We ran DFT (PBEsol) on Ca<sub>2</sub>SiGe<sub>3</sub>O<sub>10</sub> in No. 2 and found that its energy of formation is -2.35 eV per atom.